Simulation summary

Task: estimate the r²SCAN molecular dynamics result for the recoil ejection of HfCl from the surface of clean amorphous HfO₂ after addition of HCl at 0.8 nm⁻² (HfCl launched as a whole with 25.37 eV along the outward normal, its Hf having 5 bonds to surface O and lying 2.21 Å below the outermost atom, 1.19 nm² surface cell, T = 0 K, single trajectory) (remark: may be off, as the trajectory didn't conserve energy well; a learned potential made the glass).
Answer: potential energy change ΔV at 244.3 fs along the trajectory 16.24 eV, potential energy change ΔV at 283.3 fs along the trajectory 16.20 eV, potential energy change ΔV at 322.3 fs along the trajectory 17.34 eV and potential energy change ΔV at 378.46 fs along the trajectory 18.14 eV